Simulation summary

| compound | space group | system | method | result |
|---|---|---|---|---|
| tetragonal TeO2Cl2 | P4/mmm | - | r2SCAN+D3(BJ) | median energy of the optical transitions 8.087 eV |
| Fr2KScCl6 | Fm-3m | on the lattice of Fr2KAlCl6 | AK13 | median energy of the optical transitions 13.21 eV |
| monoclinic MgHg2S3 | Cc | - | DD-PBE0 | median energy of the optical transitions 5.692 eV |
| orthorhombic Mg2AsN3 | Cmc21 | under +1.12% shear between [100] and [001] | HLE17 | median energy of the optical transitions 8.589 eV |
| tetragonal CaBeZn2S4 | I-42m | - | r2SCAN meta-GGA | median energy of the optical transitions 6.665 eV |
| AgHgS | Ima2 | - | rev-vdW-DF2 | median energy of the optical transitions 3.271 eV; hole mass (harmonic mean over directions) 1.062 m_e |
| monoclinic Rb2Na2Au2SbP | Pm | - | DFT (PBEsol) | median energy of the optical transitions 2.705 eV |
| MgZnBiSbN4 | Pc | +2% biaxial strain in the (001) plane | DFT (PBEsol) | median energy of the optical transitions 4.107 eV; energy relative to the unstrained cell 2.863 meV/atom; mean in-plane stress, positive in tension 1.767 GPa |